Simulation summary

formula  theory  remark  result
one W atom on suspended single-layer h-BN with a 21.8° tilt GB made of 5-7 rings, N-N bonded  rev-vdW-DF2 on r2SCAN+rVV10 geometries  the same calculation in r2SCAN+rVV10 missed its lab check; the highest hop lies on one face, not in the crossing  energy relative to the free atom (at the transition state for passing through) -0.03 eV; energy relative to an adatom on the pristine sheet (at the transition state for passing through) 0.32 eV
single Nb atom on freestanding 1T-PtS2 monolayer with one S vacancy in the top S layer  rev-vdW-DF2 on r2SCAN+rVV10 geometries  the same calculation in r2SCAN+rVV10 missed its lab check  energy relative to the free atom (at the transition state for passing through) -5.14 eV
single Sb atom on suspended graphene with a hexavacancy (one C6 ring missing) whose 6 rim atoms are each saturated with one F  HSE06+rVV10 on r2SCAN+rVV10 geometries  the same calculation in r2SCAN+rVV10 missed its lab check; the highest hop lies on one face, not in the crossing  energy relative to the free atom (at the transition state for passing through) 1.72 eV; energy relative to an adatom on the pristine sheet (at the transition state for passing through) 1.91 eV
single-atom Ir on a suspended graphene sheet with a 4O-substituted divacancy rim  RPBE on r2SCAN+rVV10 geometries  the same calculation in r2SCAN+rVV10 missed its lab check  energy relative to the free atom (at the transition state for passing through) -0.55 eV; energy relative to an adatom on the pristine sheet (at the transition state for passing through) 0.10 eV
single Ir atom on freestanding monolayer 1H-MoTe2 with an O_Te substitutional defect in the upper face  RPBE on r2SCAN+rVV10 geometries  the same calculation in r2SCAN+rVV10 missed its lab check; may not be converged  energy relative to the free atom (at the transition state for passing through) -2.60 eV; energy relative to an adatom on the pristine sheet (at the transition state for passing through) 0.12 eV
one Cr atom on free-standing monolayer GaSe with one Se vacancy in the upper face  rev-vdW-DF2 on r2SCAN+rVV10 geometries  the same calculation in r2SCAN+rVV10 missed its lab check; the highest hop lies on one face, not in the crossing  energy relative to the free atom (at the transition state for passing through) -1.12 eV; energy relative to an adatom on the pristine sheet (at the transition state for passing through) 0.02 eV
one Ta atom on free-standing monolayer 1T-SnS2 with two S vacancies, one in each face and as close as they can be  rev-vdW-DF2 on r2SCAN+rVV10 geometries  the same calculation in r2SCAN+rVV10 missed its lab check  energy relative to the free atom (at the transition state for passing through) -6.92 eV; energy relative to an adatom on the pristine sheet (at the transition state for passing through) 0.50 eV
single Cu atom on suspended graphene with a hexavacancy (one C6 ring missing) whose 6 rim atoms are each saturated with one F  RPBE on r2SCAN+rVV10 geometries  the same calculation in r2SCAN+rVV10 missed its lab check  energy relative to the free atom (at the transition state for passing through) 1.27 eV; energy relative to an adatom on the pristine sheet (at the transition state for passing through) 1.17 eV
one Ni atom on free-standing monolayer 1H-WSe2 with O in place of one Se of the upper face  r2SCAN+rVV10  this method missed its lab check  energy relative to the free atom (at the transition state for passing through) -0.27 eV; energy relative to bulk Ni (at the transition state for passing through) 4.58 eV; energy relative to an adatom on the pristine sheet (at the transition state for passing through) 2.33 eV
single Se atom on a freestanding h-BN monolayer with one B vacancy  HSE06-D3(BJ) on r2SCAN+rVV10 geometries  r2SCAN+rVV10 missed the one such barrier measured; partly strain, at r2SCAN+rVV10's lattice constant  energy relative to the free atom (at the transition state for passing through) -2.53 eV; energy relative to an adatom on the pristine sheet (at the transition state for passing through) -2.05 eV
lone Pd atom on free-standing graphene with a N–O alternately co-doped double vacancy (4 rim atoms substituted)  HSE06+rVV10 on r2SCAN+rVV10 geometries  the same calculation in r2SCAN+rVV10 missed its lab check; may not be converged  energy relative to the free atom (at the transition state for passing through) -1.17 eV; energy relative to an adatom on the pristine sheet (at the transition state for passing through) 0.02 eV
Au adatom on freestanding 1T-PtSe2 (monolayer) with an isolated Pt vacancy  r2SCAN+rVV10  this method missed its lab check  energy relative to the free atom (at the transition state for passing through) -1.63 eV; energy relative to bulk Au (at the transition state for passing through) 2.19 eV; energy relative to an adatom on the pristine sheet (at the transition state for passing through) -0.09 eV
lone V atom on free-standing trigonal-prismatic (1H) monolayer MoS2 with two O replacing the stacked S pair of one column  RPBE on r2SCAN+rVV10 geometries  the same calculation in r2SCAN+rVV10 missed its lab check  energy relative to the free atom (at the transition state for passing through) 0.54 eV; energy relative to an adatom on the pristine sheet (at the transition state for passing through) 2.56 eV
single Ta adatom on a free-standing pristine GaS monolayer  r2SCAN+rVV10  this method missed its lab check  energy relative to the free atom (at the transition state for passing through) -2.67 eV; energy relative to bulk Ta (at the transition state for passing through) 5.64 eV
one Hf adatom on free-standing monolayer 1H-MoS2 with one Mo replaced by Nb  rev-vdW-DF2 on r2SCAN+rVV10 geometries  the same calculation in r2SCAN+rVV10 missed its lab check  energy relative to the free atom (at the transition state for passing through) -1.39 eV; energy relative to an adatom on the pristine sheet (at the transition state for passing through) 1.23 eV
one Ca atom on a substrate-free 1H-TaS2 single layer with an isolated S vacancy in the upper atomic plane of S  r2SCAN+rVV10 on rev-vdW-DF2 geometries  this method missed its lab check; noisy, as this method makes the sheet falsely magnetic  energy relative to the free atom (at the transition state for passing through) -0.06 eV; energy relative to an adatom on the pristine sheet (at the transition state for passing through) 4.94 eV